{"formula": "SnPbSi6C4Ge4", "sg": "Pm", "xc": "PET-MAD-S 1.6 (machine-learned potential)", "remark": "doubtful: the cell and its end members may not have kept one structure", "mixing energy relative to SnSi3C2Ge2 and PbSi3C2Ge2 in the Pm structure [meV/atom]": 28.09}